Formula & Case & Method & Remark & Change in specific resistance relative to the clean grain boundary [fΩ m²] & AR [fΩ m²] & Electron reflection coefficient R (mean) [%] & Areal Landauer conductance [×10¹⁵ S/m²] \\
\hline
interstitial oxygen impurity at a Σ5 [001](210) symmetric tilt boundary in NiAl (CsCl structure) & number of solute atoms per unit GB area = 1.36 nm⁻² & PBEsol + Landauer transport & the same calculation in r2SCAN missed its lab check on pure metals' clean boundaries; may not be converged & 0.068 & 0.851 & 46.5 & 0.5469 \\
Co at the Σ7 (111) twist grain boundary in fcc Cu & dopant on Cu site, 0.86 dopant atoms/nm² & PBEsol + Landauer transport & the same calculation in r2SCAN missed its lab check on pure metals' clean boundaries; the solute hardly binds there; the solute's site lies off the boundary plane; the solute changed the boundary's structure; what a magnetic solute adds depends strongly on the functional; may not be converged & 0.075 & 0.181 & 16.8 & 0.9277 \\